Simulation summary

crystal; space group; system; functional; result; experiment
monoclinic PdPtTe₄; P2₁/c, monoclinic; (001) surface, 9.8 Å thick; LAK; vacuum work function 4.5 eV; -
NiSi2; -; (111) film, about 12 Å thick, with Cu for the outermost Si; PBEsol; vacuum work function 4.3 eV; -
GaSb; -; (110) surface, 10.8 Å thick; rev-vdW-DF2; E_vac − E_CBM 4.3 eV; electron affinity 4.06 eV (single crystal, (110) face, photoelectric threshold minus gap)
ilmenite-type MgO₃Sn; R-3, rhombohedral; (0001) surface, 13.9 Å thick; LDA; computed band gap Eg 3.1 eV; MgO3Sn (phase not stated): optical gap 3.38 eV (film, direct allowed, spray-deposited from 1:1 Mg:Sn solution, annealed at 500 C, Tauc plot)
Cd5HgS3Te3; P3m1; Bi substituting for Te (site 2 of 3), 11.1% Bi; r2SCAN; "a 4.386 Å; cell parameter along the c axis 21.88 Å; doped-site bond distance d_avg, averaged over the 4 nearest neighbours 2.845 Å; ΔV/V (per-atom volumes) 0.269 %"; -
orthorhombic O₃W; Cmcm, orthorhombic; Ta at the W position, 25% Ta-doped, under +2.4% (010) epitaxial strain; PBE; "a 5.645 Å; b-axis length 5.432 Å; cell parameter along the c axis 7.718 Å; doped-site bond distance d_avg, averaged over the 6 nearest neighbours 1.997 Å; ΔV/V (per-atom volumes) 0.233 %"; -
rhombohedral Al₂PSb; R3m, rhombohedral; (11-20) surface, 8.2 Å thick; HSE06@PBE; computed minimum direct band gap 1.818 eV; -
2H-CSi; -; (10-10) surface, 13.4 Å thick hydrogen-passivated film; HSE06@PBE; E_vac − E_CBM 1.9 eV; -